Simulation summary

- underdense amorphous InGaZnO4 of density 4.75 g/cm³, H atom (of a hydroxyl; nearest O at 0.973 and 2.43 Å; its O has Ga at 1.92 Å (which has 4 O), In at 2.15 Å (5 O)) at interstitial H (charge +1; as a hydroxyl; nearest metals Ga at 2.6 Å, In at 2.8 Å, Ga at 2.9 Å, Zn at 3.0 Å and Zn at 3.4 Å): LAK on r²SCAN geometries (remark: such values missed their lab check, which had only other elements; a learned potential made the glass) nuclear quadrupole coupling constant C_Q of ²H 0.277 MHz, quadrupolar asymmetry 0.02
- amorphous SiO2 with 4.1 Si-CH3 per nm², surface Si atom (bonded to 3 O, and to O of the adsorbate; 2.0 Å below the adsorbate-free surface's top heavy atom) beside reacted HCOOH (turned into C2H5O2 (with CH3 from the slab, on Si)), coverage 0.69 per nm²: r²SCAN ΔSCF on r²SCAN+rVV10 geometries (remark: its lab check passed, but had no case like this; one small patch, and a learned potential made the glass; other products may be lower) Si 2p3/2 binding energy (referenced to the vacuum level of the adsorbate-free surface, calibrated to one measured line) 108.00 eV, EB(Si 2p3/2) − EB(substrate Si 2p3/2) -0.09 eV, Si 2p3/2 BE shift from the substrate line (initial-state part only) -0.11 eV, final-state relaxation term in BE(Si 2p3/2) − BE(substrate Si 2p3/2) 0.02 eV